DFT results

hybrid DFT (HSE06) gives SnAu2Sr3 [#123] a computed band gap of 0.0 eV. DFT (PBEsol) predicts that neutral Pt_As (site 2 of 2) in PtCaAs [#187] (supercell size: 36 atoms) (remark: doubtful) has a density of states within about 0.4 eV of the Fermi energy of 0.464 states/eV per atom. r2SCAN+SOC gives neutral Se_I (site 1 of 2) in PdBa4SeI2 [#10] (supercell size: 32 atoms) a density of states within about 0.4 eV of the Fermi energy of 0.640 states/eV per atom. MS0 predicts that the (11-20) surface of KTlAu2Te2 [P-3m1] (11.6 Å film) has a computed E_g^dir of 0.751 eV. hybrid DFT (HSE06) gives the (001) surface plane of Mo4W2TaTi2 [#12] (slab thickness = 20.1 Å) a vacuum work function of 4.7 eV. MACE-MPA-0 (machine-learned potential) predicts that RuIrSr4O8 [#65] has a ΔE_f of -2.2 eV per atom. DFT (PBEsol) predicts that Al3V5 [#119] has a lowest zone-center optical phonon frequency (negative if imaginary) of 156.3 cm-1. DSH gives P_Se in ordered BaSe0.25Te0.75 [#65] (1/4 substitution) a total spin magnetic moment of the cell of 1 μ_B and a largest atomic spin magnetic moment of 0.323 μ_B.